Task: estimate the HSE06 ΔSCF on r2SCAN geometries result for a Zn atom (with a share of the trapped electrons; neighbours O at 2.00, 2.01, 2.14 and 2.15 Å; nearest metal In at 2.72 Å; 5.16 Å from the defect) at an O vacancy holding one H (charge -1; as H on metal; the missing O was bonded to 2 In and 2 Ga; nearest metals Ga at 2.1 Å, In at 2.4 Å, Ga at 2.4 Å, In at 2.8 Å and In at 3.2 Å) in amorphous InGaZnO4 quenched at 270 K/ps (remark: not checked against measurements; a learned potential made the glass; it may ionize in a larger cell; metals trap two of the electrons, and in HSE06 such forms are almost never as stable as charge +1; includes a lasting rearrangement of the glass; without the cell's charged background, about 0.2 eV higher per unit of positive charge).
Answer: Zn 2p BE shift vs. mean Zn BE of the defect-free film -0.41 eV